Calculations on monoclinic La$_{5}$Ge$_{3}$ (#12) (spin polarization neglected) with r²SCAN+rVV10 yield a density of 6.35 g/cm³, a cohesive energy of 4.99 eV/atom and a states at Fermi level of 1.071 per eV per atom.

Calculations on chalcopyrite copper gallium ditelluride with r²SCAN+rVV10 yield a density of 5.99 g/cm³, an energy above competing phases of -33 meV/atom and a cohesive energy of 3.36 eV/atom. Measurements on it find a density of 5.99 g/cm³ (chalcopyrite) and a cohesive energy of 3.239 eV per atom (heat of atomization).